GeSi₃ [P4̄m2, No. 115], In replacing Ge (In_Ge) (site 1 of 2), 1 in 12
functional: PET-OMat-S (machine-learned potential)
energy of substitution: 1.20 eV